First-principles data

Crystal	Space group	System	Functional	Remark	Work function minus that of the bare surface [eV]
Pd	Fm-3m	solute In on the (111) surface, unreconstructed, with the A step (close-packed, with a square microfacet), on the vicinal (557) surface with terraces 13.4 Å wide, one In per 8.2 Å of step, with In in place of a step-edge Pd atom	PBEsol	converged only to about 0.04 eV	-0.10
Mo (molybdenum)	Im-3m	foreign Co atom on the (110) crystal face, substitutional Co on a top-layer Mo site at the step foot of unreconstructed vicinal (5 4 -1), 11.5 Å wide terraces, one Co every 8.1 Å along the [1-11] step direction	PBEsol	converged only to about 0.04 eV	-0.01
Cu	Fm-3m	solute Ag on the (111) surface, unreconstructed, with the B step (close-packed, with a triangular microfacet), on the vicinal (332) surface with terraces 11.7 Å wide, one Ag per 7.6 Å of step, with Ag in place of a step-edge Cu atom	PBEsol	converged only to about 0.04 eV	-0.02
Ni (nickel)	Fm-3m	foreign Cd atom on the (111) crystal face, surface: vicinal (332) (unreconstructed), step: B (close-packed, triangular microfacet), terrace width: 11.3 Å, line density: 1 Cd/7.3 Å of step, site: substitutional Cd_Ni (top layer, mid-terrace)	PBEsol	converged only to about 0.04 eV	-0.12
Rh	Fm-3m	solute Ni on the (111) surface, unreconstructed, with the B step (close-packed, with a triangular microfacet), on the vicinal (332) surface with terraces 12.3 Å wide, one Ni per 8.0 Å of step, with Ni in place of a top-layer Rh atom in the terrace's middle	PBEsol	converged only to about 0.04 eV	0.09
Ru (ruthenium metal)	P6<sub>3</sub>/mmc	atomic chlorine adsorbed on the (0001) surface, stepped (01-19), unreconstructed, step type: A (close-packed, square microfacet), step sequence: alternating A/B, avg. terrace width: 10.5 Å, Cl line density: 1 per 8.1 Å of step, Cl site: step, bonded neighbors: 2 Ru (step edge)	PBEsol	converged only to about 0.04 eV	0.09